Computed values

When the recoil ejection of Cu from the surface of clean (100) surface of copper (one trajectory, outermost Cu atom holding 8 Cu-Cu bonds to the surface given 8.799 eV at 50° from the outward surface normal, random unshadowed azimuth, cell area 1.01 nm², T = 0 K) is calculated with r²SCAN molecular dynamics (remark: may be off, as the trajectory didn't conserve energy well), the backward pull on the Cu atom 15.43 fs into the trajectory is 0.45 eV/Å, the backward pull on the Cu atom 32.56 fs into the trajectory is -0.35 eV/Å, the backward pull on the Cu atom 46.33 fs into the trajectory is 0.73 eV/Å, the backward pull on the Cu atom 62.44 fs into the trajectory is 1.31 eV/Å, the backward pull on the Cu atom 81.45 fs into the trajectory is 1.53 eV/Å and the backward pull on the Cu atom 101.61 fs into the trajectory is 1.42 eV/Å.